Calculated properties

Task: estimate the LAK on r2SCAN geometries result for an O atom (bonded to 1 In, 1 Ga and 2 Zn; to 1 In, 1 Ga and 1 Zn without the defect; 2.79 Å from the defect) at an O vacancy (charge +2; the missing O was bonded to 1 In, 1 Ga and 1 Zn; nearest metals In at 1.8 Å, Zn at 2.1 Å, Ga at 2.5 Å, Zn at 2.8 Å and Zn at 3.1 Å) in amorphous InGaZnO4 of low density (5.24 g/cm³) (remark: such values missed their lab check; a learned potential made the glass; includes a lasting rearrangement of the glass).
Answer: ¹⁷O quadrupole coupling constant (C_Q) -2.63 MHz